Li$_{3}$Hg (P6$_{3}$/mmc, No. 194) / DFT-PBE / formation energy: -0.28 eV/atom
LuNbN$_{2}$ (P6$_{3}$/mmc, No. 194) / r2SCAN+rVV10 / formation energy: -1.83 eV/atom
La3PH4S (I4mm) / DFT (r2SCAN) / formation energy: -1.24 eV/atom
RbAgZnS2 (P21/c) / r2SCAN+rVV10 / formation energy: -0.86 eV/atom
SrAgGe (P6$_{3}$/mmc, No. 194) / r2SCAN+rVV10 / formation energy: -0.46 eV/atom
Ba2Cu2Hg (R-3m) / DFT (r2SCAN) / formation energy: -0.18 eV/atom
Na$_{3}$Al(PO$_{4}$)$_{2}$ (C2/c, No. 15) / DFT (r2SCAN) / formation energy: -2.62 eV/atom
RbO$_{2}$H (Cmc2$_{1}$, No. 36) / r2SCAN+rVV10 / formation energy: -0.96 eV/atom
O3-NaTiS$_{2}$ (R-3m, No. 166) / DFT (r2SCAN) / formation energy: -1.60 eV/atom
Cd$_{2}$SbI (I-42d, No. 122) / r2SCAN+rVV10 / formation energy: -0.27 eV/atom
MnAs$_{2}$ (Pnnm, No. 58) / DFT (r2SCAN) / formation energy: -0.28 eV/atom
Ti$_{3}$C$_{2}$ (Immm, No. 71) / DFT (r2SCAN) / formation energy: -0.86 eV/atom
Th$_{2}$SbTe (R-3m, No. 166) / DFT-PBEsol / formation energy: -0.98 eV/atom
Li$_{3}$IrGe (R3m, No. 160) / DFT (r2SCAN) / formation energy: -0.40 eV/atom
Eu$_{2}$OsRh$_{4}$B$_{4}$ (Fmmm, No. 69) / DFT (r2SCAN) / formation energy: -0.63 eV/atom
LaSe2 (P4/nmm) / r2SCAN+rVV10 / formation energy: -2.01 eV/atom
wurtzite LiF (P63mc), no spin / r2SCAN+U / formation energy: -3.15 eV/atom; vs experiment: LiF (rock-salt, Fm-3m): formation enthalpy = -146.3 kcal/mol, or -3.172 eV/atom
TiRuP$_{2}$ (P-6m2, No. 187) / DFT (r2SCAN) / formation energy: -0.72 eV/atom
LiCu$_{2}$Zn$_{3}$ (P-3m1, No. 164) / DFT (r2SCAN) / formation energy: -0.16 eV/atom
KPd$_{2}$Se$_{3}$ (P-3m1, No. 164) / optB86b-vdW / formation energy: -0.58 eV/atom
LiScBe$_{2}$Ge$_{2}$ (P6$_{3}$/mmc, No. 194) / DFT (r2SCAN) / formation energy: -0.37 eV/atom
KCuS (P6$_{3}$/mmc, No. 194) / r2SCAN+rVV10 / formation energy: -0.84 eV/atom
LiSbSe$_{2}$ (P-3m1, No. 164) / r2SCAN+D4 / formation energy: -0.70 eV/atom
Bi2MgTe4 (R-3m) / DFT (r2SCAN) / formation energy: -0.48 eV/atom